## monoclinic Co2B (space group C2/m)
SevenNet-0 (machine-learned potential) results
Hill shear modulus: 101.9 GPa
Hill-averaged Young's modulus: 270.4 GPa
Hill-averaged Poisson ratio: 0.327
longitudinal acoustic velocity (polycrystalline average): 6.976 km s⁻¹
S-wave velocity of the polycrystalline material: 3.536 km s⁻¹
ΘD (elastic): 572.8 K

## HfNi2Si2 (space group I4/mmm), +1% uniaxial strain along [001]
DFT-HSE06 results
density of states within about 0.2 eV of the Fermi energy: 0.345 states/eV per atom
strain-induced change in total energy: 0.775 meV atom⁻¹
σ_uniaxial (tensile > 0): 1.585 GPa